Computed values

| formula | symmetry | system | experimental value | theory | remark | result |
|---|---|---|---|---|---|---|
| Y2PtAl | P4/mmm, tetragonal | neutral platinum on the aluminum site, calculated in a cell of 32 atoms | - | r²SCAN+SOC | - | density of states within about 0.4 eV of the Fermi level 0.457 states/eV per atom |
| NbCo2Te3 | P21/m | - | - | rVV10 | - | magnetic moment 0.34 μB/atom |
| (100) BaPd2Ag4 surface | I4/mmm, tetragonal | t_film = 3.5 Å | - | DFT-PBEsol | - | surface energy 1.18 J/m2 |
| Co3Zn | P4/mmm, tetragonal | - | - | SOGGA | - | density of states within about 0.2 eV of the Fermi level 1.153 states/eV per atom; mean Fermi velocity 2.568 10⁵ m/s; spin polarisation near the Fermi level -67.73 %; shear modulus (Hill average) 88.46 GPa; Young's modulus (Hill average) 231.2 GPa; elastic constant C11 326.7 GPa |
| MnSnS4 | P2/m, monoclinic | 2D sheet, 1-layer | - | DFT (LDA) | doubtful: it includes the strain energy of another functional's geometry | formation energy -0.42 eV/atom |
| Ba2ZrSnO6 | Fm-3m, cubic | substitutional bismuth on the tin site, 1/4 substitution | - | DFT-PBEsol | doubtful: it includes the strain energy of another functional's geometry | substitution energy 2.68 eV |
| Ti2NbIn | Fm-3m, cubic | substitutional zirconium on the titanium site, 1/16 substitution | - | DFT-r2SCAN | - | lattice constant a 6.621 Å; mean distance from the doped site to its 8 nearest neighbours 2.922 Å; change in volume per atom 1.190 % |
| (010) V3S4 surface | C2/m, monoclinic | t_film = 7.9 Å | - | DFT-PBEsol | not the ground state | work function 4.85 eV |
| tetradymite (Bi2Te2S) | - | - | a = 4.238, c = 29.589 Å (tetradymite) | HSE06+D3 | - | lattice constant a 4.235 Å; lattice constant c 30.36 Å |
| (001) Pt2Ni surface | I4_1/amd, tetragonal | t_film = 17.1 Å | - | DFT-r2SCAN | - | magnetic moment 0.56 μB/atom |
| InGa4Al2P7 | R3m | neutral P vacancy (site 1 of 7), 42-atom cell, from the pure elements | - | DFT-PBEsol | doubtful: it relaxed to a cell whose proportions differ from the given one's by over 8% | formation energy 3.08 eV |
| Sc3CF3 | R-3 | - | - | rVV10 | - | elastic constant C33 54.99 GPa; elastic constant C44 52.73 GPa; Poisson's ratio (Hill average) 0.248 |
| RbIO2F2 | Pca21 | (100) surface, 8.4 Å film | - | DFT-r2SCAN | - | electron affinity 2.06 eV |
| Sc3RuCoAl3Ga | P-6 | - | - | DFT (LDA) | - | density of states within about 0.4 eV of the Fermi level 0.591 states/eV per atom |
| chalcopyrite MgSiP2 | - | substitutional iridium on the magnesium site, 1/10 substitution | - | vdW-DF-cx | doubtful: it includes the strain energy of another functional's geometry | substitution energy 2.19 eV |
| In8Al | I4/mmm | (100) surface, 20.3 Å film | - | r²SCAN+D4+SOC | doubtful: it includes the strain energy of another functional's geometry | surface energy 0.50 J/m2 |
| LaPd3In2 | P6_3/mmc, hexagonal | substitutional cadmium on the indium site, 6.25% Cd substitution | - | r²SCAN+SOC | - | density of states within about 0.4 eV of the Fermi level 0.488 states/eV per atom |
| In3GaP2Sb2 | R3m, rhombohedral | neutral indium vacancy defect (next to 4 P), supercell size: 32 atoms, reference: pure elements | - | DFT-r2SCAN | - | formation energy 3.95 eV |
| Ru3CoNi2 | Cm, monoclinic | - | - | DFT-PBEsol | - | lowest optical phonon at the zone centre (negative if imaginary) 145.5 cm⁻¹ |
| Mo3Si4 | I4/mmm, tetragonal | neutral silicon on the molybdenum site (14-fold site), Si-rich environment, 35 atoms per supercell | - | DFT-PBEsol | - | formation energy 0.97 eV |
| NbW3Si8 | P4/mmm | As substituting for Si (site 4 of 4), 1 in 32 | - | r²SCAN+SOC | - | substitution energy 0.28 eV |
| Y5SnSe4 | I4/m, tetragonal | - | - | DFT-PBEsol | - | density of states within about 0.4 eV of the Fermi level 0.408 states/eV per atom |
| La4Pd4ZnSn3 | Pm, monoclinic | - | - | rev-vdW-DF2 | doubtful: it includes the strain energy of another functional's geometry | energy of mixing from LaPdZn and LaPdSn in the Pnma structure 14.96 meV/atom |
| Hg2Zn3Se5 | Cm | neutral Se vacancy (site 2 of 5), 30-atom cell | - | r²SCAN+rVV10 | - | calculated widest gap near the Fermi level 0.571 eV; calculated gap between filled and empty levels 0.571 eV |